Calculated properties

diamond cubic silicon, substitutional rhenium impurity (ReSi), charge 0, spin 1/2, about D2d symmetry, nucleus: Si with 3 Si at 2.36 to 2.37 Å and 1 Re at 2.37 Å, 2.37 Å from the atom with the most spin, mean of 4 alike by PBEsol on HSE06 geometries (remark: another electronic state than HSE06's; not a gapped ground state in this method; the isotropic part lacks core polarization) -> A_iso(²⁹Si) 0.33 MHz, anisotropic ²⁹Si hyperfine constant b (A∥ = a + 2b) 0.15 MHz